Simulation summary

Formula  System  Functional  Remark  Out-of-plane electric field in the film (negative if it opposes the polarization) [MV/cm]
shorted metal-ferroelectric-metal structure of Pca2_1 HfO$_{2}$(111) with Mo-terminated MoN(0001) as top and bottom electrodes  monodomain ferroelectric 6 cation layers thick, NiAs-phase MoN strained to be commensurate with it, sharp interfaces, zero of polarization at cubic fluorite  RPBE on r²SCAN+rVV10 geometries  not checked against measurements; the electrode is strained by up to 5.9%  -0.7
a shorted capacitor of wurtzite AlN (0001) between Nb(110) electrodes  8 cation planes thick, bcc Nb strained to fit the film, abrupt single-domain model  LDA on r²SCAN+rVV10 geometries  not checked against measurements  2.5
(001)-oriented ferroelectric BaTiO$_{3}$ film (P4mm) sandwiched between short-circuited rhodium-terminated RhAl(001) electrodes  16 cation planes thick, ending in TiO2 below and BaO above, CsCl-type RhAl strained to fit the film, abrupt single-domain model, polarized toward the top interface  RPBE on r²SCAN+rVV10 geometries  not checked against measurements; the electrode is strained by up to 5.7%; a band edge may be pinned at the Fermi level  0.5
short-circuited CoSi$_{2}$(111)/HfO$_{2}$(111)/CoSi$_{2}$(111) capacitor with a ferroelectric Pca2_1 film and Si-terminated electrodes  film thickness 6 cation planes, fluorite-structured CoSi$_{2}$ strained in-plane to match the film, atomically sharp interfaces, single-domain state, P measured from cubic fluorite  RPBE on r²SCAN+rVV10 geometries  not checked against measurements; the electrode is strained by up to 5.3%  1.9
short-circuited HfN(111)/Al$_{0.67}$Sc$_{0.33}$N(0001)/HfN(111) capacitor with a wurtzite film and Hf-terminated electrodes  single-domain film of 8 cation layers, zigzag-chain ordering of the minority cation, abrupt interfaces, rocksalt HfN coherently strained to the film  PBEsol on r²SCAN+rVV10 geometries  not checked against measurements; a band edge is near the Fermi level in r2SCAN+rVV10, so carriers may spill into the film  -2.3
P4mm BaTiO$_{3}$(001) ferroelectric capacitor with SrO-terminated SrIrO$_{3}$(001) top and bottom electrodes in short circuit  17-cation-layer film, TiO$_{2}$ termination, SrIrO$_{3}$ (cubic perovskite) strained to the film lattice, abrupt monodomain model  r²SCAN+rVV10  not checked against measurements  -1.9
short-circuited W(110)/Hf$_{0.5}$Zr$_{0.5}$O$_{2}$(001)/W(110) capacitor with a polar Pca2_1 film  single-domain cation-ordered film of 8 cation layers, sharp interfaces, bcc W electrodes strained to the film lattice, P relative to cubic fluorite  PBEsol on r²SCAN+rVV10 geometries  not checked against measurements  1.4
(001)-oriented ferroelectric BaTiO$_{3}$ film (P4mm) sandwiched between short-circuited cobalt-terminated CoAl(001) electrodes  16 cation planes thick, ending in TiO2 below and BaO above, CsCl-type CoAl strained to fit the film, abrupt single-domain model, polarized toward the top interface  RPBE on r²SCAN+rVV10 geometries  not checked against measurements; carriers spilled into the film in r2SCAN+rVV10, so barriers and fields reflect a pinned band edge, not the interface  -2.0
a shorted capacitor of wurtzite AlN (0001) between NiAl(110) electrodes  8 cation planes thick, CsCl-type NiAl strained to fit the film, abrupt single-domain model  LDA on r²SCAN+rVV10 geometries  not checked against measurements; the electrode is strained by up to 6.0%  2.2
short-circuited Ru(0001)/Hf$_{0.5}$Zr$_{0.5}$O$_{2}$(111)/Ru(0001) capacitor with a polar Pca2_1 film  6 cation planes thick, ordered alloy, hcp Ru strained to fit the film, abrupt single-domain model, polarization counted from cubic fluorite, with La in place of all the outermost cations and 1/2 O removed for each outermost cation at its top interface, polarized toward the top interface  PBEsol on r²SCAN+rVV10 geometries  not checked against measurements  2.9
P4mm PbTiO$_{3}$(001) ferroelectric capacitor with RuO$_{2}$-terminated SrRuO$_{3}$(001) top and bottom electrodes in short circuit  13-cation-layer film, PbO termination, SrRuO$_{3}$ (cubic perovskite) strained to the film lattice, abrupt monodomain model  RPBE on r²SCAN+rVV10 geometries  not checked against measurements; a band edge is near the Fermi level in r2SCAN+rVV10, so carriers may spill into the film  -4.1
shorted metal-ferroelectric-metal structure of Pca2_1 Hf$_{0.5}$Zr$_{0.5}$O$_{2}$(001) with Ti-terminated TiN(111) as top and bottom electrodes  8 cation planes thick, ordered alloy, rock-salt TiN strained to fit the film, abrupt single-domain model, polarization counted from cubic fluorite, with 1/2 O removed for each outermost cation at its top interface, polarized toward the top interface  r²SCAN+rVV10  not checked against measurements; the film became distorted at an interface  -1.3
a shorted capacitor of wurtzite Al0.67Sc0.33N (0001) between TiN(001) electrodes  8 cation planes thick, ordered alloy with zigzag chains of the rarer cation, rock-salt TiN strained to fit the film, abrupt single-domain model  LDA on r²SCAN+rVV10 geometries  not checked against measurements; the electrode is strained by up to 5.6%; a band edge is near the Fermi level in r2SCAN+rVV10, so carriers may spill into the film  -5.5
short-circuited NbN(111)/Al$_{0.75}$Y$_{0.25}$N(0001)/NbN(111) capacitor with a wurtzite film and N-terminated electrodes  single-domain film of 8 cation layers, zigzag-chain ordering of the minority cation, abrupt interfaces, rocksalt NbN coherently strained to the film  r²SCAN+rVV10  not checked against measurements; the electrode is strained by up to 7.4%; an electrode reconstructed  -1.5
short-circuited Zr/wz-AlN/Zr heterostructure with all layers (0001)-oriented  8 cation planes thick, hcp Zr strained to fit the film, single domain  TASK on r²SCAN+rVV10 geometries  not checked against measurements; an electrode reconstructed; an interface reacted  3.4
WZ Al$_{0.75}$Sc$_{0.25}$N(0001) between Ti-terminated TiB$_{2}$(0001) plates with no voltage across them  abrupt-interface single-domain slab with 8 cation planes, minority cations forming ordered zigzag chains, film lattice imposed in plane on AlB$_{2}$-type TiB$_{2}$  TASK on r²SCAN+rVV10 geometries  not checked against measurements; the electrode is strained by up to 6.8%  3.1
a shorted capacitor of wurtzite AlN (0001) between Pt(111) electrodes  12 cation planes thick, fcc Pt strained to fit the film, abrupt single-domain model  PBEsol on r²SCAN+rVV10 geometries  not checked against measurements; an electrode reconstructed  -0.2
P4mm KNbO$_{3}$(001) ferroelectric capacitor with LaO-terminated LaNiO$_{3}$(001) top and bottom electrodes in short circuit  17-cation-layer film, NbO$_{2}$ termination, LaNiO$_{3}$ (cubic perovskite) strained to the film lattice, abrupt monodomain model  RPBE on r²SCAN+rVV10 geometries  not checked against measurements; sensitive to the k-mesh; carriers spilled into the film in r2SCAN+rVV10, so barriers and fields reflect a pinned band edge, not the interface; rough, as the potential in the film isn't linear  -0.1
short-circuited Pt(001)/PbTiO$_{3}$(001)/Pt(001) capacitor with a tetragonal P4mm film  17 cation layers, TiO$_{2}$-terminated, -2% biaxial strain, fcc Pt strained to match the film, abrupt interfaces, single domain  PBEsol on r²SCAN+rVV10 geometries  not checked against measurements  0.7
parallel-plate capacitor of wurtzite-type Al$_{0.67}$Sc$_{0.33}$N(0001) with both Pt(111) plates grounded  8 cation planes thick, ordered alloy with zigzag chains of the rarer cation, fcc Pt strained to fit the film, abrupt single-domain model, with Mg in place of all the outermost cations at its top interface, polarized away from the top interface  r²SCAN+rVV10  not checked against measurements  -0.3
short-circuited Mo(110)/Hf$_{0.5}$Zr$_{0.5}$O$_{2}$(001)/Mo(110) capacitor with a polar Pca2_1 film  monodomain layer 8 cation planes thick, ordered cation sublattice, abrupt junctions, bcc Mo strained to be commensurate with the layer, P measured from cubic fluorite, O-rich upper interface (1/2 extra per outermost cation), polarized toward it  LDA on r²SCAN+rVV10 geometries  not checked against measurements  -0.4
a shorted capacitor of polar (Pca21) Hf0.5Zr0.5O2 (001) between Pt(111) electrodes  8 cation planes thick, ordered alloy, fcc Pt strained to fit the film, abrupt single-domain model, polarization counted from cubic fluorite  self-consistent HSE06 on r²SCAN+rVV10 geometries  not checked against measurements; the electrode is strained by up to 5.7%; an electrode reconstructed; a hybrid is unreliable in the metal  0.6
P4mm BaTiO$_{3}$(001) ferroelectric capacitor with RuO$_{2}$-terminated SrRuO$_{3}$(001) top and bottom electrodes in short circuit  17 cation planes thick, ending in BaO, cubic perovskite SrRuO3 strained to fit the film, abrupt single-domain model, with Ca in place of all the outermost cations at its top interface, polarized away from the top interface  TASK on r²SCAN+rVV10 geometries  not checked against measurements; sensitive to spin; a band edge is near the Fermi level in r2SCAN+rVV10, so carriers may spill into the film  -2.7
short-circuited Ag(001)/KNbO$_{3}$(001)/Ag(001) capacitor with a tetragonal P4mm film  17 cation planes thick, ending in KO, fcc Ag strained to fit the film, abrupt single-domain model  PBEsol on r²SCAN+rVV10 geometries  not checked against measurements; sensitive to the k-mesh; carriers spilled into the film in r2SCAN+rVV10, so barriers and fields reflect a pinned band edge, not the interface  -2.0